In experiments on Ru2Si3 (Pbcn), the density is 6.96 g/cm³ (orthorhombic, X-ray density). Ru2Si3 (Pbcn) was studied in r2SCAN meta-GGA, where its theoretical density equals 6.93 g/cm^3, its ΔE vs. competing phases equals -20 meV/atom and its cohesive energy equals 5.94 eV/atom. F6GeTi (P1) was studied in r2SCAN meta-GGA, where its formation energy per atom equals -3.10 eV/atom.